DFT results

r2SCAN meta-GGA run on tetragonal Ti2ZnSn (I4/mmm) finished: mean interband ε2 from 800 to 2500 nm = 24